The reaction Na-O + H2 → Na-H + H-O of one molecule with one Na-O bond in amorphous Na2Si2O5 (at one 2.41 Å bond picked for a low transition state, with the attacked Na bonded to 4 O, and the leaving O to 1 Si and 4 Na at angles of 76°, 89°, 112° and 137° to the bond, in the product) was studied in r2SCAN+rVV10 (remark: a learned potential made the glass; other bonds change too), where its distance from the attacked Na to the leaving O equals 3.20 Å, its distance from the attacked Na to the molecule's attacking H equals 2.12 Å, its distance from the molecule's attacking H to the transferred H equals 3.64 Å and its distance from the leaving O to the transferred H equals 0.97 Å.